Computed values

| Compound | Space group | System | Method | Density of states within about 0.2 eV of the Fermi level [states/eV per atom] |
|---|---|---|---|---|
| zirconium disilicide | Cmcm | P = 20 GPa | r2SCAN meta-GGA | 0.165 |